Within r2SCAN+rVV10, BaS·2H₂O (P4mm) (species: H2O) is found to have an energy to give off H2O of 0.79 eV per molecule and a mass that the first step gives off as H2O of 17.5 %.